Simulation summary

compound & symmetry & case & method & average Mössbauer isomer shift (IS) referenced to a source in a matrix of SmPd$_{3}$ [mm/s] \\
\hline
lanthanum gadolinium oxide La$_{3}$Gd$_{5}$O$_{12}$ & I2$_{1}$2$_{1}$2$_{1}$ & 155Gd Mössbauer effect & r²SCAN & 0.50 \\
Gd4 Ni1 O4 Se4 & C2/m & 155Gd Mössbauer effect & r²SCAN & 0.53 \\
Gd1 O8 Se2 V1 & P2$_{1}$/m & 155Gd Mössbauer effect & r²SCAN & 0.59 \\
Gd2 Ge1 O5 & C2/c & 155Gd Mössbauer effect & r²SCAN & 0.53 \\